DFT results

At the DSH+SOC level, monoclinic NaAuSnSe2 in P2/c, #13 shows a calculated minimum direct energy gap of 2.276 eV.
At the DFT (r2SCAN) level, trigonal SrHfV2O8 in P-3m1, #164 shows a calculated minimum direct energy gap of 3.545 eV.